DFT results

- InLiO₂ [No. 141], (100) slab, 8.7 Å film: PBE+rVV10L (remark: doubtful: it includes the strain energy of another functional's geometry) surface energy 0.83 J/m2
- C₅GePbSi₄Sn [No. 8]: PET-OMAD-S (machine-learned potential) bulk modulus 142 GPa
- ordered ZnS₀.₅Se₀.₅ [No. 160], neutral Zn vacancy (VZn) (next to 3 S and 1 Se), 28-atom cell: PBEsol (remark: doubtful) net spin moment of the cell 0.200 μB, largest spin moment on one atom 0.027 μB
- orthorhombic P₂W, (010) slab, 22.4 Å film: PBE surface energy 1.41 J/m2
- LaYB6C6 [R3m]: PBEsol energy of formation -0.08 eV/atom
- hcp Hf: r2SCAN density of states within about 0.4 eV of the Fermi level 0.754 states/eV per atom
- Al4AsP3O16 [I-4]: MACE-MPA-0+D3(BJ) (machine-learned potential) elastic Debye temperature 383.4 K
- ordered MoGe₀.₅Si₁.₅ [No. 38], (010) slab, 4.6 Å film: PET-OMAD-S (machine-learned potential) surface energy 1.99 J/m2
- CsCl-type CsI [No. 221], (110) slab, 13.2 Å film: PBE+rVV10L ionization energy 4.97 eV; vs lab value: CsI (Pm-3m): ionisation energy = 6.4 eV (photoemission threshold)
- PtGa, (001) film, about 8 Å thick, with Co for the outermost Pt: PBE density of states within about 0.2 eV of the Fermi level 0.710 states/eV per atom, spin polarisation near the Fermi level -40.33 %, largest spin moment on one atom 1.053 μB
- Hf3SeS5, sheet: PBEsol ionization energy 6.14 eV
- NiPtSi₂ [No. 31], (010) slab, 10.8 Å film: WC work function 4.83 eV
- O₇Sc₃Ta [No. 20]: rSCAN (remark: doubtful: it includes the strain energy of another functional's geometry) energy of formation -3.58 eV/atom
- Al2CO [P-6m2], (11-20) surface, 8.6 Å film: HSEsol computed smallest direct gap 3.498 eV
- AlB2-type VB2 [P6/mmm], (11-20) surface, 7.5 Å film: PBE surface energy 3.13 J/m2
- InSbTe3 [R3m]: LDA (remark: doubtful) density of states within about 0.2 eV of the Fermi level 0.181 states/eV per atom